Computed values

PBEsol predicts that Ni3PdCu8Si4 (Immm) has a cell volume per atom of 11.4 Å³/atom.
MS1 predicts that the (001) surface of scheelite-type SrCrO₄ (9.2 Å thick layer) has a CBM depth below vacuum of 4.34 eV.
vdW-DF2 predicts that Co incorporated on the Ir sublattice in ZrTaIr₂ (No. 123) (1 in every 16 substituted) (remark: doubtful: it includes the strain energy of another functional's geometry) has a substitution energy of 1.07 eV.
PBEsol predicts that Ti₃CrN₄ (No. 166) has a magnetic moment of 0.25 μB/atom.
r2SCAN gives Cl incorporated on the O sublattice (next to 2 Ru) in layered perovskite Sr₂RuO₄ (No. 139) (with 25% chlorine) a density of states N(E) averaged over approximately E_F ± 0.4 eV of 0.421 states/eV per atom.
HSE06 gives Ni₂GaO₄ (No. 141) a density of states N(E) averaged over approximately E_F ± 0.4 eV of 0.194 states/eV per atom, a spin polarization near the Fermi level of 100 % and a largest atomic spin magnetic moment of 1.474 μB.
HSE06 gives the (010) surface of InBNP (No. 8) (4.5 Å thick layer) a calculated min. direct gap of 1.108 eV.
PBEsol gives the (010) surface of AuCuNi₃Sn₂ (No. 8) (3.9 Å thick layer) a work function of 4.58 eV.
HSE06 predicts that NbZn₇Se₈ (No. 8) (two solute atoms near each other) (remark: doubtful) has a largest atomic spin magnetic moment of 2.033 μB.
PBEsol predicts that Si incorporated on the As sublattice (site 2 of 4) in Ga₈N₃As₄Sb (No. 156) (with 25% silicon) has a density of states N(E) averaged over approximately E_F ± 0.4 eV of 0.176 states/eV per atom.
HSE06 predicts that K₂Rh₂SeS₃ (No. 8) has a VRH shear modulus G of 38.05 GPa, a polycrystalline Young's modulus (Hill) of 96.36 GPa, an excess enthalpy over a mechanical mixture of P3̄m1 KRhSe₂ and P3̄m1 KRhS₂ of 8.508 meV atom⁻¹, a Poisson's ratio from the Hill-averaged bulk and shear moduli of 0.266, a longitudinal sound speed in the polycrystalline material of 5.102 km/s and a S-wave velocity of the polycrystalline material of 2.880 km/s.
LDA gives As incorporated on the Co sublattice in fluorite-type CoSi₂ (1 in every 8 substituted) (remark: doubtful: it includes the strain energy of another functional's geometry) a substitution energy of 2.95 eV.